Simulation summary

crystal, symmetry, system, functional, remark, result
HfTiSi, P4/nmm, +2.4% uniaxial strain along [110], MACE-MPA-0 (machine-learned potential), -, softest optical mode frequency at q = 0 (negative if unstable) 89.30 1/cm
BaSr, Pm-3m, -, r2SCAN, -, mass density 3.083 g/cc; mean nearest-neighbor separation 4.285 Å; lattice constant a 4.948 Å; mean bond length between the Sr site and its 8 nearest neighbours 4.285 Å
cubic NbCoPb, "F-43m, cubic", -, PET-OMat-S (machine-learned potential), without LO-TO splitting, highest-frequency Γ mode without LO–TO splitting 222 1/cm
orthorhombic LuSi, "Cmcm, orthorhombic", -, PBEsol, -, DOS within ~0.2 eV of E_F 0.455 states/eV per atom; mean carrier speed at the Fermi energy 5.009 10⁵ m/s
tetragonal GaBAs2, "P-4m2, tetragonal", at 9 GPa, r2SCAN, -, volumetric strain -7.467 %
hexagonal ordered Ta0.5Nb0.5N, "P-6, hexagonal", -, PBEsol, -, ρ(300 K) 16 uOhm cm
cubic Ge6SiO8, "F-43m, cubic", on the lattice of Sn6SiO8, r2SCAN, without LO-TO splitting, highest-frequency Γ mode without LO–TO splitting 764 1/cm
monoclinic Ag2ZnSnS3Se, "Cm, monoclinic", -, GW (G0W0@HSE06), -, calculated band gap 1.4 eV
monoclinic La3YTe4F4, "P2/m, monoclinic", -, PBEsol, doubtful: the cell and its end members may not have kept one structure, formation energy referenced to the R-3m phases of LaTeF and YTeF 42.49 meV atom⁻¹
Si4GeSn3, P2, -, PET-MAD-S 1.6 (machine-learned potential), -, ΔH_f 0.1 eV per atom
tetragonal Cu2ZnI4, "P-42m, tetragonal", -, GFN1-xTB (tight binding), -, CBM effective mass 0.25 m0
monoclinic La4Te3SeS3, "C2, monoclinic", on the lattice of Y4Te3SeS3, PBEsol, -, softest optical mode frequency at q = 0 (negative if unstable) -56.34 1/cm; average ε_∞ 9.591; long-wavelength refractive index n_∞ averaged over polarisation directions 3.097